At the BEEF-vdW level, monoclinic Pd$_{5}$Ge [C2/m, #12] (in the Ni$_{5}$Ge lattice) shows a density of states within about 0.2 eV of the Fermi level of 0.592 states/eV per atom. At the HSE12s level, rhombohedral ordered NbAs$_{0.5}$P$_{0.5}$ [R3m, #160] (in the Hf$_{2}$AsP lattice) shows a density of states within about 0.2 eV of the Fermi level of 0.754 states/eV per atom and a mean Fermi velocity of 4.777 10⁵ m/s. At the r2SCAN level, orthorhombic V$_{6}$RuMo [Amm2, #38] shows a density of states within about 0.2 eV of the Fermi level of 1.017 states/eV per atom. According to SG4, ZrSi2-type hafnium disilicide has a density of states within about 0.2 eV of the Fermi level of 0.239 states/eV per atom. According to r2SCAN, trigonal V$_{6}$N [P$\bar{3}$1m, #162] has a density of states within about 0.2 eV of the Fermi level of 1.284 states/eV per atom. At the rev-vdW-DF2 level, tetragonal Sc$_{4}$HfCu [P4/mmm, #123] (in the Sc$_{4}$HfAg lattice) shows a density of states within about 0.2 eV of the Fermi level of 1.354 states/eV per atom. According to LDA, tetragonal CaAl$_{2}$Cu$_{4}$ [I4/mmm, #139] has a density of states within about 0.2 eV of the Fermi level of 0.329 states/eV per atom. At the PBEsol level, tetragonal Zr$_{2}$AgZn [P4/mmm, #123] shows a density of states within about 0.2 eV of the Fermi level of 0.961 states/eV per atom, a mean Fermi velocity of 3.529 10⁵ m/s, a shear modulus (Hill average) of 29.72 GPa, a Young's modulus (Hill average) of 82.00 GPa, an elastic constant C11 of 120.1 GPa and an elastic constant C12 of 102.5 GPa. At the r2SCAN level, cubic YScIrZn [F$\bar{4}$3m, #216] shows a density of states within about 0.2 eV of the Fermi level of 0.525 states/eV per atom, a mean Fermi velocity of 5.789 10⁵ m/s, a Drude plasma energy (mean over directions) of 5.040 eV and a resistivity times mean free path, ρλ (mean over directions) of 11.55 10⁻¹⁶ Ω m². At the PBEsol level, TaTi2W3 [P4/mmm] shows a density of states within about 0.2 eV of the Fermi level of 1.366 states/eV per atom. At the optB88-vdW level, TaAs [Immm] (on the lattice of TaSi) shows a density of states within about 0.2 eV of the Fermi level of 0.613 states/eV per atom and a mean Fermi velocity of 4.969 10⁵ m/s. According to LDA, NbMoPd [P4/nmm] has a density of states within about 0.2 eV of the Fermi level of 0.693 states/eV per atom. According to HSE03, cubic HfPdCuIn [F$\bar{4}$3m, #216] (ε$_{biax}$ = +1.5% in the (110) plane) has a density of states within about 0.2 eV of the Fermi level of 0.319 states/eV per atom, a mean Fermi velocity of 5.871 10⁵ m/s, an energy relative to the unstrained cell of 5.444 meV/atom and a mean in-plane stress, positive in tension of 3.335 GPa. According to vdW-DF-cx, monoclinic PdCuO$_{2}$ [C2/m, #12] has a density of states within about 0.2 eV of the Fermi level of 0.155 states/eV per atom. At the LDA level, tetragonal TiAu$_{4}$ [I4/m, #87] (remark: doubtful: the average over energy may be far from the value at the Fermi level itself, and can even change the other way) shows a density of states within about 0.2 eV of the Fermi level of 0.691 states/eV per atom. According to PBEsol, trigonal TaNb$_{2}$VN$_{4}$ [P3m1, #156] has a density of states within about 0.2 eV of the Fermi level of 0.133 states/eV per atom, a shear modulus (Hill average) of 235.7 GPa, a Young's modulus (Hill average) of 575.2 GPa, an elastic constant C11 of 616.7 GPa, an elastic constant C12 of 213.3 GPa and an elastic constant C13 of 150.6 GPa. According to SCAN, tetragonal TiPdAu [I4mm, #107] (ε$_{biax}$ = -0.5% in the (110) plane) has a density of states within about 0.2 eV of the Fermi level of 0.421 states/eV per atom, a mean Fermi velocity of 4.314 10⁵ m/s, an energy relative to the unstrained cell of 0.917 meV/atom and a mean in-plane stress, positive in tension of -2.050 GPa. According to PBEsol, orthorhombic HfNb$_{5}$Pd$_{2}$ [Immm, #71] (+2% biaxial strain in (100), no Poisson relaxation) has a density of states within about 0.2 eV of the Fermi level of 1.086 states/eV per atom, an energy relative to the unstrained cell of 15.78 meV/atom and a mean in-plane stress, positive in tension of 7.003 GPa. According to mBEEF, Au4BP [P4/mmm] has a density of states within about 0.2 eV of the Fermi level of 0.423 states/eV per atom. According to SCAN, NbO-type molybdenum mononitride has a density of states within about 0.2 eV of the Fermi level of 0.352 states/eV per atom. At the HISS level, orthorhombic Zr$_{2}$PtSi$_{2}$ [Immm, #71] shows a density of states within about 0.2 eV of the Fermi level of 0.392 states/eV per atom. According to PBEsol, orthorhombic Zr$_{3}$VCN [Imm2, #44] (in the Ti$_{3}$VCN lattice) has a density of states within about 0.2 eV of the Fermi level of 0.519 states/eV per atom. According to BLYP, orthorhombic Ti$_{4}$PtZn [Cmmm, #65] has a density of states within about 0.2 eV of the Fermi level of 0.930 states/eV per atom. According to optB88-vdW, tetragonal ZrZnIn$_{2}$ [P4/mmm, #123] has a density of states within about 0.2 eV of the Fermi level of 0.302 states/eV per atom and a mean Fermi velocity of 7.660 10⁵ m/s. According to WC, tetragonal ZrV$_{2}$Ru$_{3}$ [P4/mmm, #123] has a density of states within about 0.2 eV of the Fermi level of 0.911 states/eV per atom. According to SCAN, hexagonal Ti$_{6}$CuTe$_{2}$ [P$\bar{6}$2m, #189] (remark: doubtful: the average over energy may be far from the value at the Fermi level itself, and can even change the other way) has a density of states within about 0.2 eV of the Fermi level of 0.570 states/eV per atom. According to HISS+SOC, trigonal TaZr$_{2}$Se$_{6}$ [P$\bar{3}$m1, #164] has a density of states within about 0.2 eV of the Fermi level of 0.268 states/eV per atom. At the r2SCAN level, tetragonal Mo$_{3}$Al$_{2}$Cu$_{3}$ [P$\bar{4}$m2, #115] shows a density of states within about 0.2 eV of the Fermi level of 0.550 states/eV per atom. According to r2SCAN, tetragonal Ti$_{3}$TaCN$_{3}$ [P4/mmm, #123] has a density of states within about 0.2 eV of the Fermi level of 0.380 states/eV per atom. At the r2SCAN level, rhombohedral BAl$_{3}$Sb$_{4}$ [R3m, #160] (at a pressure of 1.5 GPa) shows a density of states within about 0.2 eV of the Fermi level of 0.028 states/eV per atom. According to r2SCAN, tetragonal Ti$_{2}$Ag$_{2}$NiCuZn$_{2}$ [P$\bar{4}$m2, #115] has a density of states within about 0.2 eV of the Fermi level of 0.649 states/eV per atom. At the r²SCAN+D4+SOC level, orthorhombic diindium sulfide (In$_{2}$S) [Cmcm, #63] (ε$_{biax}$ = -3% in the (001) plane) shows a density of states within about 0.2 eV of the Fermi level of 0.201 states/eV per atom and a mean in-plane stress, positive in tension of -4.973 GPa.